First-principles data

Calculations on CH3 adsorbed on Mo(321) precovered with 6.3 I per nm² (1.11 nm² cell) with r2SCAN+rVV10//rev-vdW-DF2 (remark: the same calculation in rev-vdW-DF2 missed its lab check on clean surfaces) yield a chemisorption or physisorption energy (negative if bound) of -2.10 eV and a change in adsorption energy relative to the clean surface (positive = weaker binding) of 0.73 eV. Calculations on Ru(MeCp)2 adsorbed on Ru(0001) precovered with 7.5 O per nm² (1.59 nm² cell) with optB88-vdW//rev-vdW-DF2 (remark: the same calculation in rev-vdW-DF2 missed its lab check on clean surfaces) yield a chemisorption or physisorption energy (negative if bound) of -1.42 eV and a change in adsorption energy relative to the clean surface (positive = weaker binding) of -0.15 eV.